Simulation summary

pristine cubic TaN(100), distorted, reaction Hacac → acac* + H* (by O-H scission, with the H going to the surface's N; Hacac = acetylacetone (enol)), 1.54 nm² cell | r2SCAN+rVV10 (remark: a structure isn't fully relaxed; its electronic state is in doubt; the ideal slab's distortion is peculiar to this cell) | H–N bond length of the newly formed bond in the product: 1.03 Å
clean TiN (100) facet, reaction MoO2(acac)2 → C10H13MoO6* + H* (by C-H scission, with the H going to the surface's N; MoO2(acac)2 = bis(acetylacetonato)dioxomolybdenum), 1.78 nm² cell | r2SCAN+rVV10 | H–N bond length of the newly formed bond in the product: 1.02 Å
clean tetragonal W₂N(001) with a β-Mo₂N-type structure, reaction Ru(EtCp)2 → C14H17Ru* + H* (by C-H scission, with the H going to the surface's N; Ru(EtCp)2 = bis(ethylcyclopentadienyl)ruthenium), 1.46 nm² cell | r2SCAN+rVV10 (remark: the slab has a lower form) | H–N bond length of the newly formed bond in the product: 1.02 Å